Computed values

rev-vdW-DF2 run on Si(001)-(2×1) surface terminated with hydrogen except at the reaction site, band of the Ge-C stretch of CH3 bonded to Ge (mixed with the motion of the slab's own bonds; one mode per cell) at the reacting site after the step SiH3CH3(g) → SiH3* + CH3* (at the two atoms of one dimer (bare Ge and bare Ge)), 2.4 nm² cell (remark: not checked against measurements; the product may have lower forms) finished: IR band intensity per simulation cell (electric field along the surface normal) = 2.0 km/mol